Task: estimate the r²SCAN+U result for Mo₉O₂₁(PO₄) [P1].
Answer: maximum atomic magnetic moment μ_max 1.41 μ_B and magnetization 0.00 T

Q: What does r²SCAN+rVV10 give for Zr₂N₂Te [P6₃/mmc]?
A: The net spin moment is 0.00 μB per atom.

Task: estimate the r²SCAN+U+rVV10 result for Rb₂CuMnBr₆ [P4/mnc].
Answer: maximum atomic magnetic moment μ_max 4.40 μ_B, magnetization 0.16 T and energy by which FM order is favored over the best competing order 3 meV per magnetic atom

Q: What does DFT (PBE) give for NaBH4 [P-43m]?
A: The volumetric mass density is 1.01 g cm⁻³, the E_hull (compound itself excluded from the hull) is 87 meV per atom and the energy of cohesion is 2.97 eV per atom.
As measured, NaBH4 (cubic, Fm-3m) has a density of 1.074 g/cm³ (293 K).

Task: estimate the r2SCAN meta-GGA result for Ag₂CrO₂ [P3̄m1].
Answer: volumetric mass density 7.64 g cm⁻³, E_hull (compound itself excluded from the hull) 7 meV per atom, energy of cohesion 4.31 eV per atom and Fermi-level density of states 0.35 per eV per atom

Task: estimate the r²SCAN+U result for RbCoF₅ [P4/m].
Answer: maximum atomic magnetic moment μ_max 2.34 μ_B and magnetization 0.00 T

Task: estimate the r2SCAN meta-GGA result for Zr₅Os₄Cu [P4/nmm].
Answer: modulus of rigidity 88 GPa and Young's modulus 229 GPa

Q: What does r²SCAN+rVV10 give for Ca2ZrN2 [R-3m]?
A: The volumetric mass density is 3.84 g cm⁻³, the E_hull (compound itself excluded from the hull) is 62 meV per atom, the energy of cohesion is 5.41 eV per atom and the Fermi-level density of states is 0.33 per eV per atom.

Q: What does r²SCAN+rVV10 give for RbCrRe₂As₃ [P2₁/m]?
A: The volume is 23.0 A^3/atom.

Task: estimate the r2SCAN meta-GGA result for Cs₂TaO₂N [Cmcm].
Answer: formation enthalpy -1.92 eV per atom

Task: estimate the r²SCAN+U result for Na₅Mn₆Pd₁₂O₃₆ [Cm].
Answer: volumetric mass density 5.15 g cm⁻³

Task: estimate the DFT (PBE) result for HB3O5 [P21].
Answer: volume 7.0 A^3/atom

Task: estimate the r2SCAN meta-GGA result for SrCoO₂ [I4̄2d].
Answer: volume 13.8 A^3/atom

Task: estimate the r2SCAN meta-GGA result for NaAlO2 [P41212].
Answer: volume 12.4 A^3/atom

Q: What does HSE06 hybrid DFT give for zinc-blende BN?
A: The calculated E_g is 5.79 eV.
In the lab, it shows a band gap of 6.1 eV (cubic, single crystal, indirect, absorption onset, reflectance and transmittance).

Q: What does r2SCAN meta-GGA give for ScRh4Al3 [I4/mmm]?
A: The volume is 14.0 A^3/atom.